We ran DFT-r2SCAN on an O atom (bonded to 2 Ga and 1 Zn; 3.53 Å from the defect) at an O vacancy (charge 0; the missing O was bonded to 1 In and 3 Zn; nearest metals In at 1.4 Å, Zn at 1.7 Å, Zn at 2.1 Å, Zn at 2.4 Å and Ga at 3.7 Å) in non-crystalline InGaZnO$_4$ formed by cooling at 270 kelvin per picosecond (remark: such values missed their lab check; a learned potential made the glass) and found that its ¹⁷O NMR quadrupolar coupling parameter C_Q is 5.60 MHz and its electric-field-gradient (EFG) asymmetry η is 0.51.